Sr3Pt4Zn4 (I-42m), neutral C interstitial, 33-atom cell, from the pure elements by HSE06 hybrid DFT (remark: doubtful: it includes the strain energy of another functional's geometry) => formation energy 2.47 eV
BeV2O6 (C2), neutral native Be interstitial, 36-atom supercell, elemental reference states by r2SCAN+D3(BJ)-ATM (remark: doubtful: it includes the strain energy of another functional's geometry) => formation energy -3.45 eV